Simulation summary

compound & symmetry & theory & electronic DOS in a window of about ±0.4 eV centered on the Fermi energy [states/eV per atom] \\
\hline
Sc$_{7}$P$_{3}$ & P6$_{3}$mc & HSEsol & 0.608 \\
Ag$_{2}$CuAu$_{9}$ & C2/m & WC & 0.273 \\